First-principles data

transition-state theory on rev-vdW-DF2//r2SCAN+rVV10 gives bis(diethylamino)silane adsorbed on a full inhibitor layer of (dimethylamino)trimethylsilane (bound by SiMe3(NMe2) → SiC5H14N* + ½ H2; 2.0 per nm²), less one molecule per cell, on clean (110) surface of molybdenum (A = 1.54 nm² per cell) (remark: not checked against measurements; with estimated vibrations) an Arrhenius E_des for intact molecular desorption at 250 °C of 3.08 eV, a log10 of the molecular desorption rate constant in s⁻¹ at 150 °C of -16.5, a log10 of the molecular desorption rate constant in s⁻¹ at 250 °C of -9.4 and a log10 of the molecular desorption rate constant in s⁻¹ at 350 °C of -4.7. transition-state theory on optB88-vdW//r2SCAN+rVV10 predicts that bis(ethylcyclopentadienyl)ruthenium adsorbed on a full inhibitor layer of acetic acid (bound by AcOH + OH* → C2H3O2* + H2O; 6.7 per nm²), less one molecule per cell, on amorphous HfO2 with 6.7×10¹⁴ OH/cm² (A = 1.19 nm² per cell) (remark: not checked against measurements; one patch of a glass that a learned potential made; with estimated vibrations) has an Arrhenius E_des for intact molecular desorption at 250 °C of 0.75 eV, a log10 of the molecular desorption rate constant in s⁻¹ at 150 °C of 9.3, a log10 of the molecular desorption rate constant in s⁻¹ at 250 °C of 11.0 and a log10 of the molecular desorption rate constant in s⁻¹ at 350 °C of 12.2. transition-state theory on rev-vdW-DF2//r2SCAN+rVV10 gives 3-hexyne adsorbed on clean (111) surface of copper (A = 0.88 nm² per cell) (remark: this method missed its lab check on desorption) an Arrhenius E_des for intact molecular desorption at 250 °C of 1.37 eV, a log10 of the molecular desorption rate constant in s⁻¹ at 150 °C of 2.3, a log10 of the molecular desorption rate constant in s⁻¹ at 250 °C of 5.4, a log10 of the molecular desorption rate constant in s⁻¹ at 350 °C of 7.5 and a log10 of the molecular desorption rate constant in s⁻¹ at 450 °C of 9.0. transition-state theory on r2SCAN+rVV10 gives tetrakis(dimethylamido)hafnium adsorbed on a full inhibitor layer of (dimethylamino)trimethylsilane (bound by SiMe3(NMe2) + H* → SiC3H9* + C2H7N; 2.0 per nm²), less one molecule per cell, on β-Si3N4(0001) with 6.0 OH and 6.0 NH per nm² (1.50 nm² cell) (remark: not checked against measurements; the slab has a lower form; with estimated vibrations) an Arrhenius E_des for intact molecular desorption at 250 °C of 1.32 eV, a log10 of the frequency factor for molecular desorption in s⁻¹ at 250 °C of 19.8, a log10 of the molecular desorption rate constant in s⁻¹ at 150 °C of 4.1, a log10 of the molecular desorption rate constant in s⁻¹ at 250 °C of 7.1 and a log10 of the molecular desorption rate constant in s⁻¹ at 350 °C of 9.2. transition-state theory on HSE06-D3(BJ)//r2SCAN+rVV10 gives (cyclopentadienyl)trimethoxohafnium adsorbed on amorphous Ta2O5 with 4.7×10¹⁴ OH/cm² (A = 1.27 nm² per cell) (remark: not checked against measurements; includes a rearrangement of the surface; one patch of a glass that a learned potential made; the slab has a lower form) an Arrhenius E_des for intact molecular desorption at 250 °C of 2.20 eV, a log10 of the molecular desorption rate constant in s⁻¹ at 150 °C of -1.7, a log10 of the molecular desorption rate constant in s⁻¹ at 250 °C of 3.3, a log10 of the molecular desorption rate constant in s⁻¹ at 350 °C of 6.7 and a log10 of the molecular desorption rate constant in s⁻¹ at 450 °C of 9.2. transition-state theory on r2SCAN+rVV10 gives tetrakis(dimethylamido)titanium adsorbed on a full inhibitor layer of aniline (bound by aniline → C6H6N* + ½ H2; 1.9 per nm²) on clean (0001) surface of ruthenium (A = 1.57 nm² per cell) (remark: not checked against measurements; with estimated vibrations) an Arrhenius E_des for intact molecular desorption at 250 °C of 0.87 eV, a log10 of the frequency factor for molecular desorption in s⁻¹ at 250 °C of 18.8, a log10 of the molecular desorption rate constant in s⁻¹ at 150 °C of 8.4, a log10 of the molecular desorption rate constant in s⁻¹ at 250 °C of 10.4 and a log10 of the molecular desorption rate constant in s⁻¹ at 350 °C of 11.8. transition-state theory on ωB97M-V//r2SCAN+rVV10 predicts that HfCl4 adsorbed on a full inhibitor layer of acetylacetone (enol) (bound by Hacac + OH* → C5H7O2* + H2O; 3.6 per nm²) on amorphous Al2O3 with 7.2×10¹⁴ OH/cm² (A = 1.11 nm² per cell) (remark: not checked against measurements; one patch of a glass that a learned potential made; the slab has a lower form; with estimated vibrations) has an Arrhenius E_des for intact molecular desorption at 250 °C of 1.66 eV, a log10 of the molecular desorption rate constant in s⁻¹ at 150 °C of -2.7, a log10 of the molecular desorption rate constant in s⁻¹ at 250 °C of 1.1 and a log10 of the molecular desorption rate constant in s⁻¹ at 350 °C of 3.6. transition-state theory on optB88-vdW//r2SCAN+rVV10 gives HfCl4 adsorbed on a full inhibitor layer of acetic acid (bound by AcOH + OH* → C2H3O2* + H2O; 4.1 per nm²) on amorphous MoO3 slab with a surface OH density of 4.1 per nm², modeling the native oxide on molybdenum (A = 1.46 nm² per cell) (remark: not checked against measurements; a structure isn't fully relaxed; one patch of a glass that a learned potential made; the reference layer relaxed to a lower form; with estimated vibrations) an Arrhenius E_des for intact molecular desorption at 250 °C of 1.25 eV, a log10 of the molecular desorption rate constant in s⁻¹ at 150 °C of 2.9, a log10 of the molecular desorption rate constant in s⁻¹ at 250 °C of 5.8 and a log10 of the molecular desorption rate constant in s⁻¹ at 350 °C of 7.7.